Crystal  Space group  Case  Functional  Result
CaMg$_{2}$Pt$_{3}$  P4/mmm, no. 123  using the CaMg$_{2}$Au$_{3}$ cell parameters  r2SCAN  mean distance to the nearest neighbour 2.871 Å; mean distance from the Pt site to its first shell of neighbours 3.084 Å
VFeSb  P6$_{3}$/mmc, no. 194  uniaxially strained by +3% along [1$\bar{1}$00], zero transverse strain  PBEsol  mean distance to the nearest neighbour 2.557 Å; shortest distance from Sb to its first shell of neighbours 2.536 Å; longest distance from Sb to its first shell of neighbours 2.877 Å
NaAgIn$_{2}$S$_{4}$  I$\bar{4}$, no. 82  -  HSE06  mean distance to the nearest neighbour 2.518 Å; lattice constant a 6.100 Å; lattice constant c 11.10 Å; mean distance from the In site to its 4 nearest neighbours 2.472 Å
IrSi$_{2}$  P$\bar{6}$2m, no. 189  using the IrGa$_{2}$ cell parameters  PBEsol  mean distance to the nearest neighbour 2.583 Å; mean distance from the Si site to its first shell of neighbours 2.799 Å
Zr$_{3}$In  P6$_{3}$/mmc, no. 194  using the Ti$_{3}$In cell parameters  r2SCAN  mean distance to the nearest neighbour 2.909 Å; mean distance from the Zr site to its 12 nearest neighbours 2.943 Å
B2 TiCo  Pm-3m  +3% biaxial strain in the (110) plane, other dimensions held  r2SCAN  mean distance to the nearest neighbour 2.613 Å; shortest distance from Ti to its first shell of neighbours 2.613 Å; longest distance from Ti to its first shell of neighbours 2.664 Å
NiSi  Pmmn, no. 59  +4.5% shear deformation between [010] and [100]  r2SCAN  mean distance to the nearest neighbour 2.329 Å; shortest distance from Si to its first shell of neighbours 2.329 Å; longest distance from Si to its first shell of neighbours 2.687 Å
PtRhAl$_{2}$  I$\bar{4}$m2, no. 119  using the PtNiAl$_{2}$ cell parameters  r2SCAN  mean distance to the nearest neighbour 2.556 Å; mean distance from the Rh site to its 12 nearest neighbours 2.659 Å
Ba$_{2}$IrO$_{4}$  I4/mmm, no. 139  +3.6% shear deformation between [100] and [001]  r2SCAN  mean distance to the nearest neighbour 2.214 Å; shortest distance from O to its first shell of neighbours 2.005 Å; longest distance from O to its first shell of neighbours 2.059 Å
In$_{3}$AuSb$_{4}$  I$\bar{4}$2m, no. 121  using the In$_{3}$GaSb$_{4}$ cell parameters  r2SCAN  mean distance to the nearest neighbour 2.733 Å; mean distance from the Au site to its 4 nearest neighbours 2.671 Å
inverse Heusler Mn$_{2}$RuSn  -  -1.5% biaxial strain in (111), no Poisson relaxation  r2SCAN  mean distance to the nearest neighbour 2.694 Å; shortest distance from Sn to its first shell of neighbours 2.699 Å; longest distance from Sn to its first shell of neighbours 2.725 Å
TaMo8  I4/mmm  +1.5% shear strain between [001] and [100]  r2SCAN  mean distance to the nearest neighbour 2.705 Å; shortest distance from Mo to its first shell of neighbours 2.679 Å; longest distance from Mo to its first shell of neighbours 2.781 Å
Ca$_{3}$Zn$_{3}$BiAs$_{2}$H$_{3}$  R3, no. 146  using the Ca$_{3}$Zn$_{3}$BiSb$_{2}$H$_{3}$ cell parameters  r2SCAN  mean distance to the nearest neighbour 2.110 Å; mean distance from the As site to its 3 nearest neighbours 2.535 Å
CrRu$_{5}$  Cmmm, no. 65  -  PBEsol  mean distance to the nearest neighbour 2.631 Å; lattice constant a 3.740 Å; lattice constant c 3.738 Å; mean distance from the Ru site to its 12 nearest neighbours 2.647 Å
HgMgSe$_{2}$  Pmc2$_{1}$, no. 26  +3.6% biaxial strain in (001), no Poisson relaxation  HSE06  mean distance to the nearest neighbour 2.658 Å; shortest distance from Hg to its first shell of neighbours 2.717 Å; longest distance from Hg to its first shell of neighbours 2.736 Å
Ba$_{2}$CdH$_{6}$  Fm$\bar{3}$m, no. 225  using the Ba$_{2}$MgH$_{6}$ cell parameters  r2SCAN  mean distance to the nearest neighbour 2.179 Å; mean distance from the Cd site to its 6 nearest neighbours 1.984 Å